compound; space group; theory; result
monoclinic lead tellurite; -; HSE06; calculated band gap 4.3 eV
Y9Ba2B12; P321, trigonal; r2SCAN+rVV10; "density 4.72 g/cm³; energy above competing phases 105 meV/atom; cohesive energy 5.59 eV/atom; states at Fermi level 0.51 per eV per atom"
Hg2Ag2SiSe2S3; C2, monoclinic; G0W0 with spin-orbit coupling; calculated band gap 1.4 eV
Hf3ScMnN5; P3m1, trigonal; r2SCAN; "largest atomic moment 3.54 μB; magnetisation 0.00 T; size of the spin polarisation at Fermi level 0.00 %; lead of parallel spins over the best other order -71 meV per magnetic atom"